MoPt3 intermetallic (Pmmn), biaxial ε∥ = -0.8%, (100) plane
functional: PET-OMat-S (machine-learned potential)
remark: without LO-TO splitting
highest zone-center phonon: 203 cm-1